First-principles data

Ca2Mn3Sb2O12 (#146) was studied in r²SCAN, where its mass per unit volume equals 4.95 g/cm³ and its cohesive energy Ec equals 4.97 eV/atom.

Mn4Pt9Au3 (#221) was studied in r²SCAN, where its mass per unit volume equals 17.29 g/cm³, its ΔE vs. competing phases equals 22 meV/atom, its cohesive energy Ec equals 5.09 eV/atom and its N(EF) equals 0.55 per eV per atom.

Within GGA-PBE, ZrO2 (C2/c) is found to have a mass per unit volume of 5.14 g/cm³, a ΔE vs. competing phases of 37 meV/atom and a cohesive energy Ec of 7.53 eV/atom. Experiment gives ZrO2 (phase not stated) a density of 5850 kg/m³ and a cohesive energy of 7.7 eV per atom (heat of atomization, solid oxide).

Within r²SCAN, Ge3As2 (#164) is found to have a mass per unit volume of 4.94 g/cm³, a ΔE vs. competing phases of 37 meV/atom and a cohesive energy Ec of 3.49 eV/atom.

NaCa4(BO3)3 (#40) was studied in r²SCAN, where its mass per unit volume equals 3.04 g/cm³, its ΔE vs. competing phases equals 30 meV/atom and its cohesive energy Ec equals 6.14 eV/atom. When it is measured, the density is 3.056 g/cm³ (polycrystal, X-ray density, powder X-ray diffraction).

Within r²SCAN+rVV10, Pb7Br2Cl12 (#174) is found to have a mass per unit volume of 6.07 g/cm³, a ΔE vs. competing phases of 38 meV/atom and a cohesive energy Ec of 3.30 eV/atom.

Within r²SCAN, FeCr2Se4 (#227) is found to have a mass per unit volume of 5.43 g/cm³, a ΔE vs. competing phases of 4 meV/atom, a cohesive energy Ec of 3.82 eV/atom and a N(EF) of 0.07 per eV per atom. Experimentally, FeCr2Se4 (monoclinic, NiAs-related, C2/m) has a density of 5.71 g/cm³ (X-ray).

aragonite-type LaBO3 was studied in GGA-PBEsol, where its mass per unit volume equals 5.42 g/cm³. In experiments on LaBO3 (high-temperature monoclinic, P21/m), the density is 5.12 g/cm³ (X-ray density).

Within r²SCAN+rVV10, KTiF3 (Pm-3m) is found to have a mass per unit volume of 3.30 g/cm³ and a cohesive energy Ec of 4.86 eV/atom.

Within GGA-PBE, LiCa3TaN4 (#2) is found to have a mass per unit volume of 4.33 g/cm³ and a cohesive energy Ec of 5.13 eV/atom.

Within GGA-PBE, CsCrF3 (#127) is found to have a mass per unit volume of 4.39 g/cm³, a ΔE vs. competing phases of 127 meV/atom and a cohesive energy Ec of 4.14 eV/atom.

FeWO4Cl (#129) was studied in r²SCAN, where its mass per unit volume equals 4.73 g/cm³ and its cohesive energy Ec equals 5.52 eV/atom.

(H3O)Cl (#160) was studied in r²SCAN+D4, where its mass per unit volume equals 1.61 g/cm³ and its ΔE vs. competing phases equals -30 meV/atom.

Within r²SCAN, Mo2CrB2H (#127) is found to have a mass per unit volume of 8.00 g/cm³, a ΔE vs. competing phases of 89 meV/atom, a cohesive energy Ec of 5.18 eV/atom and a N(EF) of 0.33 per eV per atom.

Within r²SCAN, Ti6Co16Si7 (#166) is found to have a mass per unit volume of 7.09 g/cm³, a ΔE vs. competing phases of 15 meV/atom, a cohesive energy Ec of 5.29 eV/atom and a N(EF) of 0.28 per eV per atom.

Mn4NCl5 (P31m) was studied in r²SCAN+U, where its mass per unit volume equals 2.95 g/cm³ and its ΔE vs. competing phases equals 66 meV/atom.

Within GGA-PBE, Cs4Pb4Sn5 (#8) is found to have a mass per unit volume of 5.20 g/cm³, a ΔE vs. competing phases of 14 meV/atom and a cohesive energy Ec of 2.57 eV/atom.

Within r²SCAN, CrTaO4 (P2/c) is found to have a mass per unit volume of 7.71 g/cm³ and a cohesive energy Ec of 6.64 eV/atom.

Within r²SCAN+rVV10, BaLa2Ni2O7 (#139) is found to have a mass per unit volume of 7.07 g/cm³, a ΔE vs. competing phases of 6 meV/atom, a cohesive energy Ec of 5.99 eV/atom and a N(EF) of 0.09 per eV per atom.

Within r²SCAN, Tl5Nb2S4Br9 (#71) is found to have a mass per unit volume of 5.70 g/cm³, a ΔE vs. competing phases of -1 meV/atom and a cohesive energy Ec of 3.35 eV/atom.

Within r²SCAN, LiLaCdAs2 (#156) is found to have a mass per unit volume of 5.61 g/cm³, a ΔE vs. competing phases of 1 meV/atom and a cohesive energy Ec of 3.55 eV/atom.

TiO(OH) (#160) was studied in r²SCAN, where its mass per unit volume equals 3.56 g/cm³, its ΔE vs. competing phases equals 172 meV/atom, its cohesive energy Ec equals 5.50 eV/atom and its N(EF) equals 0.09 per eV per atom.

Ho5Tl3 (P63/mcm) was studied in r²SCAN, where its mass per unit volume equals 10.50 g/cm³, its ΔE vs. competing phases equals 10 meV/atom and its N(EF) equals 1.00 per eV per atom.

Cr4Pt3Ge (#139) was studied in GGA-PBE, where its mass per unit volume equals 12.53 g/cm³, its ΔE vs. competing phases equals 28 meV/atom, its cohesive energy Ec equals 4.87 eV/atom and its N(EF) equals 0.44 per eV per atom.

Within r²SCAN+U, V5F12 (P312) is found to have a mass per unit volume of 3.92 g/cm³, a ΔE vs. competing phases of 33 meV/atom and a N(EF) of 0.52 per eV per atom.

O3-NaScO2 was studied in GGA-PBE, where its mass per unit volume equals 3.46 g/cm³, its ΔE vs. competing phases equals -176 meV/atom and its cohesive energy Ec equals 5.70 eV/atom.

niningerite (MgS) was studied in GGA-PBE, where its mass per unit volume equals 2.62 g/cm³, its ΔE vs. competing phases equals -740 meV/atom and its cohesive energy Ec equals 3.72 eV/atom. In experiments on it, the density is 2.68 g/cm³ (cubic, 298 K) and the cohesive energy is 185 kcal/mol (298 K).

Sr2Cu(OH)6 (#14) was studied in r²SCAN+rVV10, where its mass per unit volume equals 4.06 g/cm³, its ΔE vs. competing phases equals 42 meV/atom and its cohesive energy Ec equals 4.26 eV/atom.

Na6PdI8 (#139) (no spin) was studied in r²SCAN+rVV10, where its mass per unit volume equals 4.19 g/cm³ and its cohesive energy Ec equals 2.72 eV/atom.

Li2NiGeO4 (#31) was studied in r²SCAN+U, where its mass per unit volume equals 4.08 g/cm³ and its ΔE vs. competing phases equals 39 meV/atom.

Within r²SCAN, RaOs2O6 (R3) is found to have a mass per unit volume of 8.48 g/cm³, a ΔE vs. competing phases of 42 meV/atom and a cohesive energy Ec of 5.48 eV/atom.

ReO3Br (Cm) was studied in r²SCAN+rVV10, where its mass per unit volume equals 5.67 g/cm³, its ΔE vs. competing phases equals 135 meV/atom and its cohesive energy Ec equals 4.89 eV/atom.